Computed values

1. aqueous half-reaction [SbOF2(OH)3]²⁻ + 2 H⁺ + 2 e⁻ ⇌ [SbF2(OH)3]²⁻ + H2O: ωB97M-V/SMD//B3LYP-D4 with 12 explicit outer waters (remark: the method's mean absolute error on like measurements is 0.19 V; a species often fell apart among outer waters) E° vs SHE 0.50 V
2. aqueous [Sr(H2O)9]²⁺, tricapped trigonal prismatic, singlet: ωB97M-V/SMD//B3LYP-D4 with no outer waters WBI_min(Sr–OH2) 0.04, largest Wiberg index between strontium and any aqua ligand 0.05
3. an O vacancy near the interface of amorphous Al2O3 on amorphous SiO2, 0.5 Å into the amorphous Al2O3 from interface 2, at a site bonded to 3 Al: hybrid DFT (HSE06) (remark: one site in one model; a metastable level; includes a wider rearrangement of the stack; not converged with the cell's size; a lower structure may be missing; this method missed its lab check; includes rebonding) E − E_V of amorphous Al₂O₃ for the vertical +1 → +2 transition 2.02 eV, relaxation energy after the vertical transition from charge +1 to +2 1.91 eV, configuration coordinate displacement ΔQ for the +2/+1 transition 15.0 amu^½ Å
4. amorphous multicomponent oxide with In, Ga and Zn cations in a mole ratio of 4:1:1, In atom (bonded to 5 O at 2.06 to 2.19 Å) (the higher in coupling of 2 such), melt-quench model no. 1, without defects: LAK on r²SCAN geometries (remark: such values missed their lab check, which had only other elements; a learned potential made the glass) indium-115 quadrupolar coupling C_Q 228 MHz